Simulation summary

Calculations on WO(PO4) [P4/n, #85] with DFT (r2SCAN) yield a formation energy of -2.25 eV per atom.
Calculations on LiCuO2 [C2/m, #12] with r²SCAN+rVV10 yield a formation energy of -1.29 eV per atom.
Calculations on Sr2Y2Cu13 [R-3m] with DFT (PBE) yield a formation energy of -0.11 eV per atom.
With DFT (r2SCAN), we obtain for Mn3Ni4Sb3 [I-4m2] a formation energy of -0.30 eV per atom.
With DFT (r2SCAN), we obtain for Pa2Sb [I4/mmm, #139] a formation energy of -0.40 eV per atom.
With DFT (r2SCAN), we obtain for Sr2LaVO6 [Cmc21, #36] a formation energy of -3.25 eV per atom.
With r²SCAN+rVV10, we obtain for spinel AgIn5S8 a formation energy of -0.73 eV per atom.
With DFT (r2SCAN), we obtain for BaPdHg [P63/mmc, #194] a formation energy of -0.64 eV per atom.
With DFT (r2SCAN), we obtain for Rh2GaGe2 [P-3m1] a formation energy of -0.44 eV per atom.
Calculations on BaSc2Sb [Cmcm, #63] with r²SCAN+rVV10 yield a formation energy of -0.73 eV per atom.
With DFT (r2SCAN), we obtain for EuOs2Si2 [I4/mmm, #139] a formation energy of -0.63 eV per atom.
Calculations on potassium dihydrogen vanadate [Fdd2, #43] with B3LYP yield a formation energy of -2.00 eV per atom.